Simulation summary

Formula & Symmetry & System & Functional & Result \\
\hline
Ba$_4$Ag$_3$Si$_{20}$ & #161 & - & DFT (r2SCAN) & E$_{form}$ -0.19 eV atom⁻¹ \\
Ti$_2$Au$_2$C & #166 & (0001) face & DFT (r2SCAN) & vacuum work function 3.68 eV \\
BiTe$_2$O$_5$I & #38 & antimony replacing tellurium & r2SCAN, against HSE06's band edges & position of the defect's donor level below E$_{CBM}$ 2.19 eV; acceptor level above the VBM 0.91 eV; deepest defect transition level, from the nearer of the VBM and CBM 0.91 eV \\
TlGeTeO$_6$ & #149 & - & hybrid DFT (HSE06) & calculated E$_{gap}$ 1.73 eV \\
Si4O7 & P32 & - & hybrid DFT (HSE06) & calculated E$_{gap}$ 3.42 eV \\
AgZn$_2$GaTe$_4$ & #121 & - & r2SCAN+rVV10 & atomic volume 29.1 Å³ per atom \\
VGaB & #63 & - & DFT (r2SCAN) & shear modulus G 110 GPa; modulus of elasticity in tension 276 GPa \\
Mg$_3$Cu$_2$ & #213 & (310) face & DFT-LDA & vacuum work function 3.89 eV \\
Sc$_2$Ni$_2$In & #65 & - & DFT (PBEsol) & shear modulus G 41 GPa; modulus of elasticity in tension 108 GPa \\
Be$_4$CdPo$_4$Te & #82 & hydrogen at an interstitial site & the study of a defect in HSE06 (with r2SCAN's lattice and size correction) & depth of the defect donor level from the conduction band edge (HSE06 hybrid functional) 1.73 eV; HSE06 defect acceptor level above the VBM 0.45 eV; depth of the deepest CTL from the closest band edge (HSE06 hybrid functional) 0.45 eV; formation energy of interstitial H⁺ at the valence band maximum (HSE06, relative to H$_2$ gas) 1.45 eV \\
Ta$_2$Ga$_3$As & #38 & - & DFT (r2SCAN) & atomic volume 16.2 Å³ per atom \\
La$_4$Bi$_2$O & #139 & - & r2SCAN+rVV10 & atomic volume 29.7 Å³ per atom \\
orthorhombic PbHfO$_3$ & #55 & - & DFT (r2SCAN) & shear modulus G 79 GPa; modulus of elasticity in tension 198 GPa \\
LiZr4Zn7 & P2/m & - & DFT (r2SCAN) & atomic volume 16.6 Å³ per atom \\
PbNi2O3 & P4/nmm & - & r2SCAN+U & E$_{form}$ -1.20 eV atom⁻¹ \\
Sc$_7$Pd$_{39}$Sn$_8$SiB & #44 & (101) face & DFT (r2SCAN) & specific surface energy 1.34 J m⁻² \\